Sr4AuZn3 (P4/mmm) | DFT (r2SCAN) | bulk modulus B 32 GPa
Ca7FePt24O48 (Cmmm) | DFT (r2SCAN) | bulk modulus B 209 GPa
ThNiCu (Pmma) | DFT (r2SCAN) | bulk modulus B 108 GPa
MoTeSe (P3̄m1) | r²SCAN+D4 | bulk modulus B 42 GPa
MnCo5Ga2 (P4/mmm) | DFT (r2SCAN) | bulk modulus B 188 GPa
Zr₂NiGe₂ (C2/m) | DFT (r2SCAN) | bulk modulus B 151 GPa
CuSbS₃ (R3̄) | r²SCAN+rVV10 | bulk modulus B 45 GPa
MnFeB₂ (Amm2) | DFT (r2SCAN) | bulk modulus B 240 GPa
CaHf(BO3)2 (R-3) | DFT (LDA) | bulk modulus B 135 GPa
BaCu₃O₄ (Cmmm) | DFT (r2SCAN) | bulk modulus B 88 GPa
KLa₂Te₃ (P3̄m1) | r²SCAN+rVV10 | bulk modulus B 36 GPa
RhSb (Pnma) | DFT (r2SCAN) | bulk modulus B 147 GPa
Na2HgO2 (I4/mmm) | DFT (r2SCAN) | bulk modulus B 51 GPa
Fe3Si2 (R-3m) | DFT (r2SCAN) | bulk modulus B 157 GPa
Er₅NiS₄ (I4/m) | DFT (r2SCAN) | bulk modulus B 90 GPa
TiCo₄Ga₃ (Im3̄m) | DFT (r2SCAN) | bulk modulus B 175 GPa
Ruddlesden–Popper NaNdTiO₄ (P4̄2₁m) | DFT (r2SCAN) | bulk modulus B 117 GPa
BaB₄S₇ (Pmn2₁) | r²SCAN+rVV10 | bulk modulus B 73 GPa
CuZnS₂ (I4̄2d) | DFT (r2SCAN) | bulk modulus B 83 GPa
Ba₇CaNb₄V₄O₂₄ (Cm) | r²SCAN+U | bulk modulus B 162 GPa
LuTiO₃Br (C2/m) | DFT (r2SCAN) | bulk modulus B 96 GPa
LaAu3 (P63/mmc) | DFT (r2SCAN) | bulk modulus B 85 GPa
MgTeO₄ (P2/c) | r²SCAN+rVV10 | bulk modulus B 146 GPa
ScTi₂Al₅ (I4/mmm) | DFT (r2SCAN) | bulk modulus B 104 GPa
Cu₃₃Ag₇ (P1) | DFT (r2SCAN) | bulk modulus B 147 GPa
WNCl₃ (P1̄) | r²SCAN+D4 | bulk modulus B 13 GPa
Gd₈Nb₇VO₃₂ (C2) | DFT (r2SCAN) | bulk modulus B 138 GPa
Ta₄W₅ (I4/mmm) | DFT (r2SCAN) | bulk modulus B 263 GPa
Ca₃Mg₂Fe(CO₃)₆ (P1̄) | r²SCAN+U | bulk modulus B 99 GPa
Y₇Ta₃O₁₈ (P1̄) | DFT (r2SCAN) | bulk modulus B 171 GPa
Li2Mg2Cu (R-3m) | DFT (LDA) | bulk modulus B 43 GPa
MgZnTeSe (R3m) | DFT (r2SCAN) | bulk modulus B 49 GPa